formula	space group	system	functional	result
C4H4AlI3N2	P-1	-	PET-MAD-S 1.6+D3(BJ) (machine-learned potential)	heat of formation -0.33 eV per atom
Cd$_3$Pd$_4$	R$\bar{3}$, #148	using the Pd$_4$In$_3$ cell parameters	HSE06	computed E$_{gap}$ 0.00 eV
Zr$_4$C$_2$SbS	P$\bar{6}$m2, #187	-	HISS	computed E$_{gap}$ 0.00 eV
C7H4BrNS	P21	-	r²SCAN+D3(BJ)	computed E$_{gap}$ 2.63 eV